Mn_Ru defect at the Σ9 (221)[1-10] symmetric tilt GB in CsCl-type RuAl, 1.25 at/nm² of solute / r2SCAN + Landauer transport (remark: this method missed its lab check on pure metals' clean boundaries; what a magnetic solute adds depends strongly on the functional; may not be converged) / ΔRA relative to the clean boundary: 0.211 fΩ m² / specific resistance (resistance × area): 1.06 fΩ m² / 1 − T̄ (T̄ = mean electron transmission probability): 59.4 % / Landauer conductance per unit area: 0.5598 ×10¹⁵ S/m²
perovskite BaZrO3 with 1 Mg and 1 W both substituting for Zr per 8 formula units, most favorable arrangement found, cell and ions relaxed, space group C2/m, referred to pseudo-cubic axes a ≤ b ≤ c / PBEsol on r2SCAN+rVV10 geometries (remark: not checked against measurements; its symmetry isn't settled) / ⟨Z*aa⟩ of O: -2.88 e / avg. O Born effective charge (BEC, bb component): -2.88 e / site-averaged BEC of O along c: -2.85 e
one Se atom on free-standing graphene with a divacancy / RPBE-D3(0) on r2SCAN+rVV10 geometries (remark: r2SCAN+rVV10 missed the one such barrier measured; bonds of the sheet break open; partly strain, at r2SCAN+rVV10's lattice constant) / energy of the penetration transition state with respect to the isolated atom: -3.45 eV
monoclinic ZrO2 [P21/c], C on O's site, on the O site with 3 Zr neighbours at a mean 2.09 Å, net spin 1 μB at charge +5 and 0 μB at charge +4, in a metastable form at charge +4 / r2SCAN + one-dimensional multiphonon theory with HSE06 coupling (remark: it has rearranged away from the named sites; one charge is never the lowest (negative U); other routes probably dominate; such values missed their lab check badly, and real capture can be far faster) / direct multiphonon electron capture cross-section at 300 K, charge state +5: 3.9e-15 cm²